Calculated properties

Formula & Space group & Case & Theory & Remark & Highest zone-center phonon frequency [cm⁻¹] \\
\hline
B20 PtAl & P213 & -1.6% biaxial strain in the (111) plane & DFT-PBEsol & without LO-TO splitting & 360 \\
KHBr$_2$ & R-3m & - & DFT-r2SCAN & doubtful: two programs disagree under PBEsol; without LO-TO splitting & 836 \\
Cd2HgS2Te & I-4m2 & - & DFT-r2SCAN & without LO-TO splitting & 259 \\
CsZn4BiAs2 & P4/mmm & ε_[001] = +2%, uniaxial & HISS & without LO-TO splitting & 224 \\
Cs$_2$NaZnF$_6$ & Fm-3m & - & DFT-r2SCAN & without LO-TO splitting & 408 \\
Sn$_4$Ge$_3$Si$_3$ & Imm2 & - & MACE-MPA-0 (machine-learned potential) & without LO-TO splitting & 367 \\
LaZrPO$_6$ & P312 & - & r2SCAN+D3(BJ)-ATM & without LO-TO splitting & 747 \\
Zr$_3$NiO & Cmcm & -1% biaxial strain in the (001) plane & DFT-r2SCAN & without LO-TO splitting & 436 \\
WAs$_2$ & P6$_3$/mmc & - & DFT-PBEsol & without LO-TO splitting & 335 \\
CaNi$_2$Si & Pmmn & - & DFT-PBEsol & without LO-TO splitting & 418 \\
CaIrPtSi$_2$ & I-4m2 & - & DFT-r2SCAN & without LO-TO splitting & 465 \\
In$_2$Al$_3$Sb$_5$ & R3m & - & DFT-r2SCAN & without LO-TO splitting & 324 \\